Computed values

CCHCC(O)CH₂CH₂CC* dissociation into CCCH₂CH₂CO* and CCHC* on Ir(100) by r²SCAN+rVV10//rev-vdW-DF2 (remark: the same calculation in rev-vdW-DF2 missed its lab check) → energy barrier for the surface reaction from the adsorbed initial state 1.05 eV